formula & symmetry & functional & remark & magnetization M [μB/atom] \\
\hline
Sc2Pt3Ga5 & Cmc21 & r2SCAN & - & 0.00 \\
alpha-LiAlO2 & R-3m & r2SCAN & - & 0.00 \\
Mg2IrIn & P63/mmc & r2SCAN & - & 0.00 \\
Pd3S2 & R32 & r2SCAN & - & 0.00 \\
ZrSi2 & Fddd & r2SCAN & - & 0.00 \\
Fe4Co5 & I4/mmm & r2SCAN & - & 2.29 \\
WPt12 & Im-3 & r2SCAN & - & 0.00 \\
Hf2Ta2C3 & R-3m & r2SCAN & - & 0.00 \\
K3BAs2 & C2/c & r2SCAN & - & 0.00 \\
Fe3InSn2 & P6/mmm & r2SCAN & - & 0.00 \\
KSmS2 & R-3m & HSE06 & 4f moments left out & 0.00 \\
Cu2Ga2TeS3 & C2 & r2SCAN & - & 0.00 \\
Ag2CdSiTeSe3 & P1 & r2SCANh & - & 0.00 \\
SrY2Cu2O6 & I4/mmm & r2SCAN+U & - & 0.00 \\
Rb2Te3 & Pnma & r2SCAN+rVV10 & - & 0.00 \\
Ba2ZnTeO6 & Fm-3m & r2SCAN0 & - & 0.00 \\
CdI2-type YbI2 & - & r2SCAN & - & 0.00 \\
Sn4As3 & R-3m & r2SCAN+rVV10 & - & 0.00 \\
MnFe8 & R-3 & r2SCAN & the magnetic order is undecided & 2.76 \\
TmTe5 & Cmcm & vdW-DF-cx & 4f moments left out & 0.00 \\
Mn2Fe5Al & R-3m & r2SCAN & - & 2.44 \\
LuPdAl & P-62m & r2SCAN & - & 0.00 \\
Y4InTe3 & Cmmm & r2SCAN+rVV10 & - & 0.00 \\
NiTeO4 & P21/c & r2SCAN+U & - & 0.00 \\